Formula & Symmetry & Theory & Plasma frequency [eV] & Rms Fermi velocity [×10⁵ m/s] & Resistivity times mean free path [×10⁻¹⁶ Ω m²] & Lowest plasma frequency [eV] & Highest plasma frequency [eV] & Resistivity times mean free path along best axis [×10⁻¹⁶ Ω m²] \\
\hline
tetragonal Ca$_{2}$PdZn$_{7}$ & P$\bar{4}$m2, #115 & r²SCAN & 5.79 & 7.86 & 12.1 & 3.84 & 6.54 & 9.60 \\
Mg4AgGa5 & P4/mmm & r²SCAN & 8.07 & 12.0 & 9.66 & 6.56 & 8.73 & 8.39 \\
Zr3IrC & Cmcm & r²SCAN & 2.95 & 2.72 & 17.7 & 1.94 & 4.17 & 10.2 \\
tetragonal Co$_{2}$TiGa & P4/mmm, #123 & r²SCAN & 3.53 & 4.66 & 19.2 & 3.49 & 3.55 & 18.7 \\
Nd3Ni2Sn7 & Cmmm & r²SCAN & 3.39 & 6.07 & 27.9 & 2.70 & 3.98 & 21.0 \\
orthorhombic Eu$_{2}$Ge & Pnma, #62 & r²SCAN & 0.64 & 1.63 & 216 & 0.61 & 0.70 & 204 \\
tetragonal NiRh$_{5}$Zn$_{2}$B$_{2}$ & P4/mbm, #127 & r²SCAN & 4.15 & 4.69 & 14.8 & 2.54 & 6.22 & 7.02 \\
triclinic Na$_{5}$Cu$_{3}$(PO$_{4}$)$_{4}$ & P$\bar{1}$, #2 & r²SCAN & 0.96 & 2.43 & 129 & 0.08 & 1.64 & 44.1 \\